crystal	symmetry	functional	result
ordered Ba$_{0.5}$Sr$_{0.5}$CuP	#164	r2SCAN meta-GGA	interband part of Im ε(ω) at a photon energy of 3 eV 11; interband part of Im ε(ω) at a photon energy of 5 eV 6.0
SnZnTi$_{6}$	#187	r2SCAN meta-GGA	interband part of Im ε(ω) at a photon energy of 0.5 eV 83; interband part of Im ε(ω) at a photon energy of 0.75 eV 61; interband part of Im ε(ω) at a photon energy of 1 eV 48; interband part of Im ε(ω) at a photon energy of 1.25 eV 36; interband part of Im ε(ω) at a photon energy of 1.5 eV 25; interband part of Im ε(ω) at a photon energy of 2 eV 24
GaCoGe	#216	r2SCAN meta-GGA	interband part of Im ε(ω) at a photon energy of 3 eV 16; interband part of Im ε(ω) at a photon energy of 5 eV 15
YH$_{3}$	#225	r2SCAN meta-GGA	interband part of Im ε(ω) at a photon energy of 3 eV 11; interband part of Im ε(ω) at a photon energy of 5 eV 5.8
Y6As3P2Se	C2/m	r2SCAN meta-GGA	interband part of Im ε(ω) at a photon energy of 3 eV 8.7; interband part of Im ε(ω) at a photon energy of 5 eV 8.9
C14 Laves phase Tc$_{2}$Ho	-	r2SCAN meta-GGA	interband part of Im ε(ω) at a photon energy of 3 eV 18; interband part of Im ε(ω) at a photon energy of 5 eV 8.1
Al$_{5}$Sc$_{3}$	#63	r2SCAN meta-GGA	interband part of Im ε(ω) at a photon energy of 0.5 eV 84; interband part of Im ε(ω) at a photon energy of 0.75 eV 51; interband part of Im ε(ω) at a photon energy of 1 eV 34; interband part of Im ε(ω) at a photon energy of 1.25 eV 23; interband part of Im ε(ω) at a photon energy of 1.5 eV 20; interband part of Im ε(ω) at a photon energy of 2 eV 18
Al$_{3}$RuCa$_{2}$	#194	r2SCAN meta-GGA	interband part of Im ε(ω) at a photon energy of 0.5 eV 57; interband part of Im ε(ω) at a photon energy of 0.75 eV 47; interband part of Im ε(ω) at a photon energy of 1 eV 26; interband part of Im ε(ω) at a photon energy of 1.25 eV 19; interband part of Im ε(ω) at a photon energy of 1.5 eV 17; interband part of Im ε(ω) at a photon energy of 2 eV 19